First-principles data

Q: What does TASK on r2SCAN geometries give for crystalline AlP (F-43m) containing 6.25 Zn_Al impurities per hundred Al sites (1.5×10²¹ cm⁻³) (non-SOC calculation, ordered array of neutral impurities, host at its undoped r2SCAN lattice constants) (remark: not checked against measurements)?
A: The energy shift upon doping of the lowest component of the split valence band maximum is -0.568 eV, the spectral weight of the lowest sublevel of the split valence band edge is 9 %, the doping-induced shift of the second-lowest VBM-derived level is 0.209 eV and the spectral weight carried by the second-lowest component of the split valence band maximum is 88 %.

Task: estimate the TASK on r2SCAN geometries result for GaAs (F-43m) with F on 3.12% of the As sites (6.9×10²⁰ cm⁻³) (periodic array of neutral dopants, at the undoped r2SCAN lattice, site symmetry mm2, no spin-orbit coupling) (remark: not checked against measurements).
Answer: energy shift upon doping of the lowest component of the split valence band maximum -0.134 eV, spectral weight of the lowest sublevel of the split valence band edge 57 %, doping-induced shift of the second-lowest VBM-derived level 0.017 eV and spectral weight carried by the second-lowest component of the split valence band maximum 30 %

Task: estimate the DFT-r2SCAN result for GaN (P63mc) with F on 6.25% of the N sites (2.7×10²¹ cm⁻³) (periodic array of neutral dopants, at the undoped r2SCAN lattice, site symmetry m, no spin-orbit coupling) (remark: not checked against measurements; another form is close in energy, and other methods may prefer it).
Answer: energy shift upon doping of the lowest component of the split valence band maximum -0.163 eV, spectral weight of the lowest sublevel of the split valence band edge 36 %, doping-induced shift of the second-lowest VBM-derived level -0.108 eV and spectral weight carried by the second-lowest component of the split valence band maximum 43 %

Task: estimate the DFT-r2SCAN result for Zn2SnO4 (P4122) with Ti on 12.5% of the Sn sites (1.5×10²¹ cm⁻³) (periodic array of neutral dopants, at the undoped r2SCAN lattice, no spin-orbit coupling) (remark: not checked against measurements).
Answer: energy shift upon doping of the lowest component of the split valence band maximum -0.011 eV, spectral weight of the lowest sublevel of the split valence band edge 71 %, doping-induced shift of the second-lowest VBM-derived level 0.057 eV and spectral weight carried by the second-lowest component of the split valence band maximum 20 %